{"formula": "Cs2MgBr4", "sg": "I4/mmm", "xc": "DFT-PBEsol", "average volume per atom [Å³/atom]": 35.7}
{"formula": "SrNiSnSi", "sg": "Pm", "xc": "SevenNet-0 (machine-learned potential)", "average volume per atom [Å³/atom]": 21.8}